Compound & Symmetry & System & Theory & Remark & Result \\
\hline
Bi$_2$ScAlO$_6$ & P4/mmm, No. 123 & - & MACE-MPA-0 (machine-learned potential) & - & lowest optical phonon at the zone centre (negative if imaginary) -272.0 cm⁻¹ \\
ordered ZnSe$_{0.5}$S$_{0.5}$ & P$\bar{4}$m2, No. 115 & - & Stillinger-Weber (force field) & - & lowest optical phonon at the zone centre (negative if imaginary) 138.7 cm⁻¹ \\
TiIrO$_3$ & R3c, No. 161 & - & PET-OMat-S (machine-learned potential) & - & lowest optical phonon at the zone centre (negative if imaginary) 115.1 cm⁻¹ \\
ErZnPb & F$\bar{4}$3m, No. 216 & - & SevenNet-l3i5 (machine-learned potential) & not the ground state & lowest optical phonon at the zone centre (negative if imaginary) 108.9 cm⁻¹ \\
rock-salt SnTe & - & (110) in-plane biaxial strain of +2% & DFT-PBEsol & - & lowest optical phonon at the zone centre (negative if imaginary) -33.97 cm⁻¹ \\
ordered Mg$_{0.25}$Zn$_{0.75}$S$_{0.75}$Te$_{0.25}$ & P3m1, No. 156 & uniaxial strain ε = -1.5% along [11$\bar{2}$0] & MACE-MPA-0 (machine-learned potential) & - & lowest optical phonon at the zone centre (negative if imaginary) 38.31 cm⁻¹ \\
ordered In$_{0.2}$Ga$_{0.4}$Al$_{0.4}$P & Cm, No. 8 & - & PET-MAD-S 1.6+D3(BJ) (machine-learned potential) & - & lowest optical phonon at the zone centre (negative if imaginary) 72.08 cm⁻¹ \\
HfGeO4 & P-4m2 & - & MACE-MPA-0 (machine-learned potential) & - & lowest optical phonon at the zone centre (negative if imaginary) 36.82 cm⁻¹ \\
GaAlBN$_3$ & P3m1, No. 156 & - & DFT-r2SCAN & - & lowest optical phonon at the zone centre (negative if imaginary) 146.5 cm⁻¹ \\
LaAsO$_4$ & I4$_1$/amd, No. 141 & at p = 8 GPa & DFT (LDA) & - & lowest optical phonon at the zone centre (negative if imaginary) -59.99 cm⁻¹; mean electronic relative permittivity 3.736; long-wavelength refractive index (mean over directions) 1.933; birefringence (extraordinary less ordinary index) 0.081 \\
TaTi$_3$Si$_3$Ge & Pm, No. 6 & - & PET-OMAD-S (machine-learned potential) & - & lowest optical phonon at the zone centre (negative if imaginary) -34.56 cm⁻¹ \\
GeSi$_2$O$_6$ & C2, No. 5 & uniaxial strain ε = +2% along [001] & rigid-ion Morse (force field) & - & lowest optical phonon at the zone centre (negative if imaginary) 136.7 cm⁻¹ \\
Pb$_2$SbBr & P3m1, No. 156 & in the unit cell of Pb$_2$SbI & DFT-PBE & - & lowest optical phonon at the zone centre (negative if imaginary) 29.49 cm⁻¹ \\
Hg2ZnS2Se & P3m1 & -1% uniaxial strain along [1-100] & Stillinger-Weber (force field) & - & lowest optical phonon at the zone centre (negative if imaginary) 45.41 cm⁻¹ \\
BN & P$\bar{6}$m2, No. 187 & - & optB88-vdW & - & lowest optical phonon at the zone centre (negative if imaginary) 51.06 cm⁻¹ \\
cubic SrTiO3 & Pm-3m & - & DFT-PBEsol & - & lowest optical phonon at the zone centre (negative if imaginary) -72.32 cm⁻¹ \\
CuAu-I ordered In$_{0.5}$Ga$_{0.5}$As & - & (001) plane strained biaxially by +1.5%, remaining dimensions unchanged & revPBE & - & lowest optical phonon at the zone centre (negative if imaginary) 62.84 cm⁻¹ \\
ordered GeZr$_{0.5}$Ti$_{0.5}$O$_3$ & I4mm, No. 107 & - & r2SCAN+rVV10 & - & lowest optical phonon at the zone centre (negative if imaginary) -222.7 cm⁻¹ \\
CuPt-ordered Ga2PAs & R3m & -1.5% biaxial strain in the (11-20) plane & DFT-PBEsol & - & lowest optical phonon at the zone centre (negative if imaginary) 63.38 cm⁻¹ \\
K$_2$BiSbTe$_4$ & C2/m, No. 12 & - & PET-MAD-S 1.6 (machine-learned potential) & - & lowest optical phonon at the zone centre (negative if imaginary) 39.28 cm⁻¹ \\
ordered AlP$_{0.8}$As$_{0.2}$ & I$\bar{4}$, No. 82 & - & DFT-r2SCAN & - & lowest optical phonon at the zone centre (negative if imaginary) 148.3 cm⁻¹ \\
LiNa$_2$CuSe$_2$ & P$\bar{6}$m2, No. 187 & (0001) in-plane biaxial strain of +0.5% & SevenNet-l3i5 (machine-learned potential) & - & lowest optical phonon at the zone centre (negative if imaginary) 44.15 cm⁻¹ \\
orthorhombic CsPbBr$_3$ & Pnma, No. 62 & - & DFT-PBEsol & - & lowest optical phonon at the zone centre (negative if imaginary) 18.78 cm⁻¹ \\
ZnSiN$_2$ & R3m, No. 160 & (0001) in-plane biaxial strain of +1.5% & DFT-PBE & - & lowest optical phonon at the zone centre (negative if imaginary) 167.7 cm⁻¹ \\
In$_6$P$_5$As & P3m1, No. 156 & - & GFN1-xTB (tight binding) & - & lowest optical phonon at the zone centre (negative if imaginary) 24.91 cm⁻¹ \\
Hf2PtNiSi2 & P21/m & - & SevenNet-l3i5 (machine-learned potential) & - & lowest optical phonon at the zone centre (negative if imaginary) 63.65 cm⁻¹ \\
anti-NiAs-type NbN & - & uniaxial [0001] strain of +2.4%, laterally clamped & DFT-PBEsol & - & lowest optical phonon at the zone centre (negative if imaginary) 171.2 cm⁻¹ \\
rock-salt TaC & - & uniaxial strain ε = +3% along [001] & DFT-PBEsol & - & lowest optical phonon at the zone centre (negative if imaginary) 459.7 cm⁻¹ \\
ordered Ge$_{0.5}$Si$_{0.5}$O$_2$ & Cmmm, No. 65 & in the unit cell of SnSiO$_4$ & WC & - & lowest optical phonon at the zone centre (negative if imaginary) 165.5 cm⁻¹ \\
Mn$_6$AgAlC$_2$ & P4/mmm, No. 123 & - & PET-OMat-S (machine-learned potential) & - & lowest optical phonon at the zone centre (negative if imaginary) 111.4 cm⁻¹ \\
KSrTiBiO$_6$ & F$\bar{4}$3m, No. 216 & - & SevenNet-0 (machine-learned potential) & - & lowest optical phonon at the zone centre (negative if imaginary) -110.1 cm⁻¹ \\
InGaSe$_3$ & R$\bar{3}$c, No. 167 & - & SevenNet-l3i5 (machine-learned potential) & - & lowest optical phonon at the zone centre (negative if imaginary) -79.92 cm⁻¹ \\